Relaxed structures from a DFT study of Hf on In's site near the interface of amorphous HfO2 on amorphous In3GaZn2O8

They can include metastable forms and reference structures, such as a clean host or a free molecule. Learned potentials proposed many of the starting structures, and made any amorphous part.

A periodic cell (Ga10Hf41In29O160Zn20, net moment 1 μB), relaxed in r2SCAN:
260
Lattice="11 0 0 0 11 0 0 0 26.6804" pbc="T T T"
O 4.327 5.715 0.32
In 1.72 9.242 0.283
O 5.063 10.979 0.513
Ga 0.821 4.064 0.749
O 3.47 8.238 0.724
O 10.491 5.371 0.899
In 9.61 1.811 0.956
Zn 5.05 1.854 1.07
O 0.41 7.748 1.121
O 6.971 5.275 1.432
Zn 6.896 7.378 1.429
O 7.418 9.629 1.476
O 8.847 7.318 1.575
In 9.618 9.365 1.81
O 0.546 2.595 1.904
O 0.703 10.172 1.927
In 1.839 0.933 2.049
O 1.921 5.012 2.016
In 4.842 9.482 1.971
In 3.651 6.469 2.109
Zn 7.219 0.375 2.302
In 8.862 5.244 2.322
O 3.54 2.15 2.391
Ga 0.728 6.437 2.417
O 9.229 0.381 2.49
O 6.37 2.222 2.54
Zn 5.916 4.085 2.486
O 9.098 3.176 2.751
O 5.376 7.579 2.763
O 3.127 10.392 2.968
Zn 2.999 3.762 3.331
O 2.121 7.305 3.31
O 4.57 4.988 3.485
O 5.793 10.657 3.557
O 10.507 5.858 3.669
Zn 4.3 0.879 3.772
In 1.564 9.214 3.777
O 10.28 9.048 3.907
Zn 7.738 2.38 3.966
In 10.944 3.404 3.962
O 0.682 1.277 4.228
O 7.875 5.596 4.223
In 9.966 0.093 4.537
In 5.758 6.549 4.663
In 9.24 7.343 4.687
O 1.832 3.805 4.873
O 7.273 8.047 4.927
O 8.019 0.648 4.964
O 3.531 1.392 5.415
In 6.644 9.906 5.351
O 7.034 3.051 5.669
O 9.766 3.647 5.656
Ga 8.058 4.621 5.837
O 3.864 6.856 5.773
O 1.875 9.13 5.85
In 1.554 1.421 6.171
In 2.598 5.219 6.225
O 6.288 5.441 6.348
O 4.737 9.691 6.386
O 10.741 0.087 6.54
O 9.882 7.981 6.562
Ga 3.401 8.404 6.625
Ga 4.239 0.43 6.813
Zn 5.465 3.547 6.832
In 7.62 1.407 6.964
Zn 0.311 9.205 6.98
O 7.463 10.333 7.239
O 5.553 1.536 7.428
O 8.772 5.354 7.432
O 0.976 5.561 7.437
O 3.78 4.135 7.501
In 10.52 4.013 7.671
O 2.704 0.419 7.807
O 0.832 2.339 7.944
Ga 9.111 7.098 7.928
O 9.05 2.311 8.117
Zn 6.46 6.017 8.137
O 2.966 8.09 8.472
In 10.341 0.593 8.566
O 6.346 4.03 8.781
O 7.525 7.579 8.773
O 0.537 9.713 8.921
Zn 1.371 6.662 8.976
In 7.022 9.707 9.137
O 10.373 7.029 9.285
Zn 5.375 1.272 9.418
Zn 2.096 2.08 9.386
In 2.649 10.015 9.385
In 4.35 4.426 9.528
O 7.239 1.094 9.723
O 5.332 6.376 9.742
O 4.842 10.351 9.672
In 8.002 3.33 9.766
O 10.015 4.252 9.805
O 9.077 10.021 9.762
O 3.983 2.434 9.915
O 2.68 5.624 10.147
Ga 10.479 8.771 10.268
O 10.427 1.212 10.529
In 3.74 7.391 10.558
O 2.293 0.511 10.746
Ga 9.768 5.912 10.787
O 1.263 7.753 10.849
In 6.968 7.065 11.035
O 1.625 3 11.183
O 7.98 5.27 11.182
O 6.549 9.086 11.16
In 8.529 0.565 11.266
O 9.147 7.679 11.348
In 10.585 3.05 11.627
Ga 5.044 10.1 11.637
O 3.386 9.08 11.708
O 8.463 2.687 11.773
Zn 0.749 0.399 11.851
In 3.553 1.954 11.961
In 2.029 4.852 12.029
O 4.022 4.09 12.097
O 10.908 9.641 12.093
O 10.852 5.24 12.167
O 5.395 0.88 12.255
O 5.26 6.82 12.466
Hf 1.43 8.335 12.761
Zn 8.069 4.239 12.919
In 9.128 8.8 13.116
O 8.08 10.671 13.05
O 10.787 1.495 13.162
Ga 4.974 5.158 13.21
O 2.212 6.515 13.373
O 2.586 0.994 13.569
O 5.192 9.844 13.669
O 6.391 4.161 13.77
O 10.801 7.592 13.813
O 1.214 3.908 13.931
O 7.701 7.656 14.021
Zn 5.83 8.012 13.958
Hf 6.348 0.428 14.222
O 9.272 4.612 14.382
Hf 0.078 5.63 14.356
Zn 3.398 10.412 14.378
O 2.31 8.781 14.611
Zn 9.777 0.696 14.714
Hf 1.166 2.045 14.688
O 4.304 5.338 14.958
O 5.204 1.956 15.075
O 8.057 0.461 15.402
Hf 3.118 6.997 15.375
O 0.47 10.903 15.369
Zn 8.289 6.731 15.558
O 10.425 2.405 15.688
Hf 5.813 3.936 15.743
O 4.894 7.979 15.671
O 1.516 5.862 15.905
O 2.451 2.399 16.218
O 10.032 6.008 16.207
O 5.813 10.774 16.154
O 7.492 2.851 16.35
O 3.093 10.751 16.305
Hf 9.277 3.901 16.393
O 6.928 5.494 16.362
Hf 1.354 9.761 16.714
Hf 4.33 1.247 16.839
O 7.644 7.977 17.029
Hf 5.804 8.954 17.193
Hf 7.787 0.969 17.325
O 4.653 3.434 17.319
O 2.474 7.862 17.264
O 10.788 8.321 17.383
O 0.122 4.135 17.584
Hf 0.635 6.448 17.675
O 9.476 10.725 17.662
Hf 2.005 3.346 17.903
O 8.636 4.697 18.172
O 5.933 1.306 18.296
O 9.213 2.111 18.27
Hf 7.079 6.046 18.336
Hf 9.027 8.845 18.336
O 5.303 7.411 18.424
O 4.489 9.922 18.522
O 7.216 10.062 18.51
O 1.274 10.701 18.484
O 3.35 1.912 18.671
O 2.179 5.198 18.729
O 0.876 2.166 19.117
Hf 10.464 0.597 19.248
O 5.978 4.836 19.324
Hf 5.231 3.027 19.436
Hf 10.039 3.709 19.427
Hf 3.616 8.174 19.395
O 10.672 5.894 19.501
O 8.341 7.219 19.484
O 1.49 7.74 19.736
O 10.004 9.515 19.998
Hf 5.893 10.722 20.034
Hf 2.491 0.702 20.096
O 6.815 2.447 20.495
Hf 1.522 5.797 20.647
O 4.506 1.051 20.722
O 9.808 1.973 20.716
O 8.68 4.529 20.697
O 3.625 6.595 20.662
O 2.709 9.734 20.737
O 5.072 9.051 20.905
O 0.625 0.208 21.011
O 0.465 4.018 21.041
O 4.278 3.704 21.129
Hf 9.287 6.361 21.141
Hf 0.696 9.094 21.195
O 7.319 10.659 21.388
O 2.287 1.949 21.718
O 0.097 6.996 21.876
Hf 7.498 3.481 21.99
Hf 0.301 2.164 22.098
O 8.023 7.616 22.092
Hf 4.396 5.5 22.219
O 6.409 5.194 22.383
O 2.255 5.644 22.535
Hf 3.9 9.139 22.602
Hf 4.145 2.157 22.652
Hf 8.201 9.53 22.671
O 1.959 8.57 22.819
O 10.218 9.404 22.794
O 4.178 0.04 23.114
O 8.858 5.358 23.066
O 6.188 2.356 23.24
O 8.902 2.608 23.276
O 4.805 7.367 23.269
O 4.029 4.054 23.616
O 0.592 0.677 23.731
O 0.438 3.258 23.821
Hf 7.258 6.58 23.805
Hf 1.346 6.871 23.832
O 7.272 8.643 24.266
O 8.612 10.918 24.254
O 3.212 1.846 24.564
Hf 9.719 4.204 24.551
Hf 7.515 1.697 24.679
Hf 10.504 10.241 24.7
O 6.125 0.182 24.918
O 10.929 5.905 24.899
O 3.753 9.192 24.851
O 5.754 5.782 24.996
O 2.8 6.297 25.044
O 0.585 8.497 25.243
Hf 4.116 0.116 25.266
Hf 1.167 1.88 25.284
O 8.03 3.504 25.484
O 8.408 6.243 25.482
Hf 3.851 4.289 25.591
Hf 4.483 7.368 25.594
Hf 7.272 9.882 26.084
O 10.838 0.546 26.212
O 10.584 3.101 26.189
O 9.282 9.134 26.215
O 5.288 3.116 26.332
O 2.154 3.51 26.282
Zn 6.741 4.667 26.309
Hf 10.028 7.104 26.354
O 2.377 0.299 26.504
O 7.917 0.951 26.638
O 6.043 8.267 26.554

A periodic cell (Ga10Hf41In29O160Zn20, charge +1), relaxed in r2SCAN:
260
Lattice="11 0 0 0 11 0 0 0 26.6804" pbc="T T T"
O 4.341 5.733 0.329
In 1.724 9.251 0.279
O 5.065 0.003 0.532
O 3.472 8.253 0.738
Ga 0.835 4.074 0.754
O 10.512 5.389 0.921
In 9.627 1.821 0.959
Zn 5.055 1.876 1.073
O 0.407 7.776 1.138
O 6.986 5.292 1.439
Zn 6.906 7.392 1.436
O 7.429 9.637 1.486
O 8.856 7.332 1.606
In 9.626 9.381 1.81
O 0.57 2.607 1.924
O 0.712 10.193 1.939
In 1.869 0.942 2.011
O 1.934 5.028 2.017
In 4.854 9.493 1.97
In 3.656 6.488 2.11
Zn 7.217 0.406 2.254
In 8.873 5.252 2.329
O 3.553 2.161 2.404
Ga 0.73 6.446 2.416
O 9.234 0.396 2.498
O 6.386 2.248 2.539
Zn 5.917 4.103 2.472
O 9.117 3.187 2.765
O 5.38 7.594 2.777
O 3.133 10.403 2.972
Zn 3.007 3.781 3.319
O 2.121 7.313 3.316
O 4.581 5.003 3.487
O 5.803 10.684 3.552
O 10.514 5.879 3.678
Zn 4.293 0.882 3.784
In 1.569 9.223 3.76
O 10.286 9.07 3.915
Zn 7.743 2.384 3.967
In 10.962 3.407 3.968
O 7.889 5.61 4.232
O 0.676 1.288 4.255
In 9.962 0.109 4.536
In 5.765 6.558 4.663
In 9.242 7.355 4.673
O 1.843 3.842 4.854
O 7.28 8.063 4.919
O 8.023 0.658 4.973
In 6.644 9.921 5.335
O 3.519 1.385 5.428
O 7.047 3.057 5.674
O 9.78 3.651 5.654
Ga 8.07 4.626 5.837
O 3.862 6.867 5.769
O 1.871 9.149 5.835
In 1.55 1.37 6.189
In 2.606 5.226 6.226
O 6.295 5.45 6.342
O 4.737 9.695 6.364
O 10.726 0.072 6.543
O 9.888 7.968 6.551
Ga 3.396 8.417 6.616
Ga 4.241 0.427 6.825
Zn 5.475 3.552 6.832
In 7.618 1.409 6.975
Zn 0.311 9.195 6.979
O 7.452 10.335 7.228
O 5.552 1.54 7.421
O 8.779 5.347 7.431
O 0.986 5.558 7.439
O 3.793 4.149 7.495
In 10.53 4.009 7.671
O 2.702 0.386 7.811
O 0.838 2.328 7.936
Ga 9.114 7.093 7.923
O 9.062 2.309 8.108
Zn 6.459 6.016 8.135
O 2.967 8.091 8.454
In 10.339 0.585 8.571
O 6.351 4.026 8.774
O 7.527 7.578 8.758
O 0.536 9.711 8.912
Zn 1.38 6.667 8.978
In 7.019 9.702 9.126
O 10.377 7.029 9.276
Zn 5.383 1.278 9.423
Zn 2.088 2.07 9.391
In 2.653 9.993 9.409
In 4.353 4.422 9.531
O 4.858 10.357 9.649
O 7.25 1.103 9.706
O 5.338 6.371 9.737
O 9.075 10.024 9.745
In 8.011 3.335 9.761
O 10.021 4.249 9.795
O 3.979 2.431 9.902
O 2.684 5.624 10.143
Ga 10.477 8.773 10.261
O 10.428 1.213 10.527
In 3.754 7.37 10.581
O 2.288 0.511 10.74
Ga 9.771 5.91 10.778
O 1.271 7.765 10.832
In 6.974 7.062 11.036
O 6.549 9.081 11.143
O 1.625 2.999 11.173
O 7.983 5.268 11.168
In 8.529 0.568 11.262
O 9.147 7.679 11.336
In 10.587 3.05 11.636
Ga 5.054 10.105 11.626
O 3.393 9.092 11.658
O 8.465 2.689 11.765
Zn 0.751 0.401 11.858
In 3.555 1.955 11.956
In 2.029 4.846 12.027
O 4.029 4.093 12.076
O 10.9 9.64 12.076
O 5.399 0.885 12.234
O 10.852 5.24 12.156
O 5.248 6.825 12.45
Hf 1.418 8.331 12.756
Zn 8.068 4.238 12.915
O 8.07 10.666 13.036
In 9.12 8.801 13.107
O 10.783 1.493 13.162
Ga 4.971 5.16 13.205
O 2.214 6.516 13.352
O 2.584 0.996 13.558
O 5.189 9.848 13.652
O 6.39 4.168 13.762
O 10.795 7.591 13.799
O 1.21 3.905 13.918
O 7.695 7.644 13.999
Zn 5.826 8.018 13.954
Hf 6.346 0.432 14.222
O 9.275 4.605 14.374
Hf 0.074 5.626 14.35
Zn 3.398 10.418 14.378
O 2.321 8.783 14.58
Zn 9.781 0.699 14.728
Hf 1.169 2.042 14.691
O 4.303 5.344 14.948
O 5.203 1.959 15.066
O 8.056 0.458 15.396
Hf 3.116 7.005 15.367
O 0.477 10.907 15.366
Zn 8.283 6.74 15.555
O 10.429 2.41 15.689
Hf 5.815 3.94 15.739
O 4.894 7.984 15.666
O 1.513 5.866 15.892
O 5.807 10.776 16.145
O 2.453 2.405 16.216
O 10.029 6.012 16.196
O 7.494 2.852 16.342
O 3.09 10.755 16.302
Hf 9.275 3.906 16.394
O 6.931 5.496 16.36
Hf 1.352 9.768 16.727
Hf 4.33 1.253 16.837
O 7.644 7.984 17.024
O 2.463 7.871 17.246
Hf 5.803 8.959 17.191
Hf 7.789 0.974 17.324
O 4.659 3.437 17.315
O 10.785 8.325 17.385
O 0.121 4.145 17.582
Hf 0.633 6.452 17.666
O 9.479 10.732 17.663
Hf 2.004 3.353 17.903
O 8.637 4.704 18.173
O 5.935 1.311 18.294
O 9.212 2.12 18.27
Hf 7.078 6.051 18.336
Hf 9.027 8.852 18.339
O 5.302 7.417 18.422
O 4.491 9.929 18.523
O 7.216 10.069 18.507
O 1.275 10.71 18.49
O 3.352 1.921 18.671
O 2.178 5.207 18.725
O 0.875 2.176 19.12
Hf 10.463 0.607 19.253
O 5.982 4.84 19.327
Hf 5.233 3.031 19.435
Hf 10.04 3.72 19.428
Hf 3.626 8.184 19.407
O 10.676 5.907 19.501
O 8.338 7.227 19.485
O 1.502 7.754 19.742
O 10.007 9.522 20
Hf 5.896 10.731 20.033
Hf 2.492 0.713 20.099
O 6.816 2.446 20.498
Hf 1.526 5.808 20.646
O 4.507 1.058 20.725
O 9.807 1.986 20.721
O 8.685 4.54 20.707
O 3.632 6.597 20.664
O 2.711 9.748 20.748
O 5.07 9.057 20.906
O 0.625 0.222 21.015
O 0.468 4.028 21.043
O 4.289 3.709 21.137
Hf 9.29 6.375 21.14
Hf 0.7 9.104 21.198
O 7.319 10.663 21.392
O 2.292 1.959 21.724
O 0.101 7.008 21.879
Hf 7.5 3.483 21.988
Hf 0.305 2.177 22.095
O 8.025 7.628 22.099
Hf 4.402 5.506 22.222
O 6.417 5.202 22.391
O 2.26 5.652 22.538
Hf 3.902 9.151 22.606
Hf 4.151 2.164 22.655
Hf 8.201 9.541 22.679
O 1.961 8.581 22.829
O 10.218 9.418 22.802
O 4.193 0.049 23.124
O 8.87 5.375 23.079
O 6.194 2.365 23.253
O 8.902 2.621 23.286
O 4.803 7.38 23.278
O 4.034 4.062 23.624
O 0.597 0.686 23.736
O 0.44 3.267 23.829
Hf 7.268 6.587 23.807
Hf 1.353 6.878 23.832
O 7.277 8.649 24.281
O 8.613 10.927 24.273
O 3.215 1.849 24.571
Hf 9.723 4.216 24.554
Hf 7.52 1.713 24.69
Hf 10.51 10.254 24.701
O 6.132 0.193 24.938
O 10.937 5.916 24.913
O 3.749 9.206 24.866
O 5.761 5.798 25.002
O 2.805 6.308 25.056
Hf 4.126 0.128 25.272
Hf 1.175 1.897 25.28
O 0.588 8.508 25.252
O 8.047 3.511 25.506
O 8.413 6.255 25.501
Hf 3.859 4.308 25.596
Hf 4.489 7.382 25.593
Hf 7.284 9.887 26.088
O 10.849 0.561 26.22
O 10.599 3.12 26.207
O 9.292 9.145 26.231
O 5.3 3.139 26.344
O 2.171 3.513 26.295
Zn 6.756 4.689 26.31
Hf 10.037 7.114 26.36
O 2.387 0.311 26.525
O 6.038 8.289 26.575
O 7.921 0.961 26.665

A periodic cell (Ga10Hf41In29O160Zn20, charge +1), relaxed in HSE06:
260
Lattice="11 0 0 0 11 0 0 0 26.6804" pbc="T T T"
O 4.338 5.777 0.325
In 1.716 9.242 0.281
O 5.043 0.026 0.553
O 3.474 8.283 0.731
Ga 0.824 4.068 0.763
O 10.508 5.391 0.925
In 9.641 1.812 0.963
Zn 5.053 1.891 1.101
O 0.411 7.776 1.13
O 7.016 5.308 1.435
Zn 6.905 7.405 1.433
O 7.44 9.653 1.474
O 8.861 7.351 1.591
In 9.622 9.394 1.808
O 0.589 2.584 1.925
O 0.706 10.196 1.934
In 1.89 0.931 1.95
O 1.934 5.049 1.988
In 4.838 9.51 1.972
In 3.658 6.515 2.104
Zn 7.207 0.405 2.266
In 8.887 5.265 2.341
O 3.544 2.153 2.424
Ga 0.731 6.451 2.411
O 9.231 0.404 2.502
O 6.413 2.268 2.536
Zn 5.933 4.125 2.452
O 9.151 3.204 2.779
O 5.372 7.619 2.775
O 3.108 10.402 2.963
Zn 3.006 3.808 3.283
O 2.122 7.336 3.286
O 4.591 5.027 3.455
O 5.777 10.691 3.559
O 10.497 5.938 3.667
Zn 4.241 0.864 3.811
In 1.553 9.226 3.75
O 10.272 9.087 3.913
Zn 7.76 2.391 3.968
In 10.972 3.378 3.993
O 7.893 5.62 4.235
O 0.626 1.303 4.322
In 9.941 0.104 4.542
In 5.753 6.561 4.66
In 9.227 7.373 4.665
O 1.836 3.927 4.795
O 7.264 8.069 4.905
O 8.009 0.644 4.974
In 6.619 9.914 5.331
O 3.462 1.346 5.458
O 7.063 3.055 5.679
O 9.789 3.674 5.66
Ga 8.073 4.629 5.832
O 3.841 6.859 5.763
O 1.853 9.148 5.822
In 1.512 1.263 6.234
In 2.59 5.218 6.228
O 6.293 5.453 6.324
O 4.715 9.69 6.348
O 9.877 7.927 6.548
O 10.685 0.026 6.561
Ga 3.378 8.411 6.607
Ga 4.228 0.411 6.842
Zn 5.484 3.553 6.829
In 7.6 1.397 6.965
Zn 0.294 9.162 6.982
O 7.4 10.335 7.227
O 5.54 1.534 7.409
O 8.762 5.322 7.443
O 3.804 4.166 7.48
O 0.988 5.51 7.463
In 10.521 3.976 7.673
O 2.698 0.342 7.835
O 0.82 2.285 7.938
Ga 9.107 7.062 7.923
O 9.049 2.269 8.097
Zn 6.465 5.989 8.13
O 2.961 8.083 8.445
In 10.308 0.553 8.583
O 7.52 7.564 8.745
O 6.35 4.008 8.781
O 0.52 9.689 8.919
Zn 1.372 6.634 8.994
In 7.012 9.675 9.119
O 10.359 7.005 9.28
Zn 5.376 1.264 9.418
Zn 2.075 2.037 9.401
In 2.644 9.958 9.428
In 4.347 4.4 9.506
O 4.869 10.345 9.639
O 7.245 1.119 9.725
O 5.331 6.342 9.732
O 9.052 10.012 9.741
In 8.008 3.304 9.753
O 9.998 4.219 9.786
O 3.971 2.424 9.905
O 2.697 5.593 10.157
Ga 10.459 8.752 10.256
O 10.406 1.187 10.529
In 3.756 7.335 10.568
O 2.286 0.481 10.747
Ga 9.757 5.883 10.774
O 1.268 7.735 10.814
In 6.959 7.034 11.021
O 6.536 9.043 11.123
O 1.606 2.971 11.169
O 7.976 5.258 11.168
In 8.511 0.56 11.263
O 9.132 7.659 11.327
In 10.579 3.023 11.629
O 3.402 9.058 11.608
Ga 5.055 10.08 11.613
O 8.471 2.68 11.757
Zn 0.735 0.38 11.853
In 3.552 1.929 11.951
In 2.026 4.803 12.024
O 4.007 4.053 12.107
O 10.848 5.206 12.137
O 10.893 9.608 12.061
O 5.385 0.856 12.23
O 5.255 6.787 12.45
Hf 1.398 8.282 12.738
Zn 8.056 4.216 12.915
O 8.069 10.645 13.024
In 9.11 8.777 13.086
O 10.785 1.477 13.164
Ga 4.958 5.13 13.209
O 2.195 6.476 13.339
O 2.593 0.99 13.557
O 5.186 9.83 13.642
O 6.381 4.147 13.766
O 10.781 7.561 13.777
O 1.203 3.877 13.904
O 7.698 7.671 14.03
Zn 5.819 7.995 13.952
Hf 6.342 0.407 14.22
Hf 0.071 5.594 14.33
O 9.275 4.58 14.37
Zn 3.389 10.399 14.38
O 2.331 8.756 14.521
Zn 9.784 0.694 14.747
Hf 1.172 2.018 14.685
O 4.306 5.333 14.952
O 5.214 1.939 15.074
Hf 3.097 6.991 15.35
O 8.047 0.454 15.393
O 0.482 10.892 15.375
Zn 8.281 6.741 15.567
O 10.438 2.403 15.691
Hf 5.817 3.929 15.743
O 4.877 7.967 15.67
O 1.508 5.827 15.868
O 5.802 10.759 16.146
O 2.451 2.385 16.219
O 10.033 5.998 16.177
O 3.087 10.733 16.309
O 7.496 2.844 16.351
Hf 9.278 3.894 16.393
O 6.935 5.482 16.365
Hf 4.325 1.245 16.835
Hf 1.345 9.759 16.75
O 7.635 7.968 17.05
O 2.394 7.857 17.18
Hf 5.792 8.943 17.191
Hf 7.786 0.969 17.323
O 4.661 3.41 17.309
O 10.761 8.314 17.4
O 0.118 4.139 17.582
Hf 0.622 6.436 17.631
O 9.466 10.73 17.68
Hf 1.999 3.346 17.896
O 8.652 4.71 18.168
O 5.932 1.298 18.301
O 9.215 2.116 18.269
Hf 7.087 6.042 18.338
O 5.301 7.413 18.435
Hf 9.017 8.85 18.359
O 4.495 9.913 18.535
O 7.205 10.062 18.505
O 1.268 10.709 18.504
O 3.35 1.925 18.676
O 2.169 5.202 18.711
O 0.877 2.177 19.122
Hf 10.461 0.61 19.258
O 5.984 4.82 19.302
Hf 5.233 3.021 19.442
Hf 10.044 3.721 19.427
O 10.691 5.92 19.498
O 8.339 7.221 19.497
Hf 3.672 8.186 19.476
O 1.551 7.77 19.77
O 10.014 9.526 20.008
Hf 5.889 10.73 20.027
Hf 2.487 0.725 20.107
O 6.813 2.443 20.507
Hf 1.537 5.816 20.634
O 4.504 1.056 20.726
O 9.814 1.994 20.718
O 8.684 4.541 20.7
O 3.649 6.559 20.668
O 2.716 9.773 20.78
O 5.057 9.046 20.919
O 0.624 0.234 21.016
O 0.466 4.037 21.038
Hf 9.305 6.368 21.137
O 4.315 3.706 21.16
Hf 0.71 9.112 21.202
O 7.309 10.634 21.383
O 2.296 1.968 21.73
O 0.114 7.014 21.874
Hf 7.497 3.493 21.988
Hf 0.308 2.191 22.091
O 8.049 7.623 22.107
Hf 4.4 5.503 22.251
O 6.419 5.214 22.399
O 2.259 5.654 22.535
Hf 3.895 9.171 22.633
Hf 4.156 2.168 22.665
Hf 8.212 9.536 22.674
O 1.962 8.586 22.838
O 10.227 9.42 22.805
O 4.211 0.064 23.14
O 8.874 5.369 23.068
O 6.201 2.369 23.259
O 8.897 2.631 23.285
O 4.791 7.394 23.281
O 4.035 4.057 23.646
O 0.591 0.698 23.732
O 0.426 3.272 23.833
Hf 7.282 6.587 23.805
Hf 1.353 6.878 23.825
O 7.294 8.647 24.275
O 8.618 10.92 24.264
O 3.209 1.843 24.582
Hf 9.713 4.232 24.564
Hf 7.537 1.712 24.682
Hf 10.519 10.259 24.698
O 10.944 5.924 24.916
O 3.756 9.223 24.861
O 6.14 0.204 24.961
O 5.767 5.821 25.002
O 2.815 6.318 25.046
Hf 4.132 0.138 25.287
Hf 1.167 1.913 25.268
O 0.596 8.517 25.254
O 8.033 3.514 25.492
O 8.435 6.236 25.484
Hf 3.839 4.342 25.611
Hf 4.498 7.401 25.591
Hf 7.307 9.893 26.081
O 10.856 0.572 26.21
O 10.587 3.123 26.217
O 9.308 9.151 26.227
O 2.156 3.522 26.291
Zn 6.751 4.694 26.309
O 5.264 3.196 26.406
Hf 10.039 7.118 26.368
O 2.381 0.296 26.527
O 7.951 0.966 26.649
O 6.046 8.311 26.566
